First-principles data

At the HSE06 level, BaSrSiO4 (P2_12_12_1) shows a computed band gap of 6.6 eV.
According to r2SCAN, GdMgSn (I4/mmm) has a computed band gap of 0.0 eV.
At the r2SCAN+rVV10 level, Rb2Hg2PdI8 (C2/m) shows a computed band gap of 1.3 eV.
At the HSE06 level, Bi4TeS5 (P2/m) shows a computed band gap of 1.4 eV.
According to HSE06 with spin-orbit coupling, Cs3CaSn2Br9 (P-3c1) has a computed band gap of 2.6 eV.
At the HSE06 level, RbKHfO2(O2) (C2/c) shows a computed band gap of 5.0 eV.
At the r2SCAN level, Hf2TaC2N (P6_3/mmc) shows a computed band gap of 0.0 eV.
At the HSE06 level, La2GaAlN4 (I-4) shows a computed band gap of 3.2 eV.
At the evGW0 level, HgZn2Si3As6 (C2) shows a computed band gap of 1.6 eV.
According to r2SCAN, B19 WIr has a computed band gap of 0.0 eV.
At the HSE06 level, YInTe2 (R-3m) shows a computed band gap of 0.2 eV.
At the HSE06 level, Mg3WN4 (Cm) shows a computed band gap of 4.3 eV.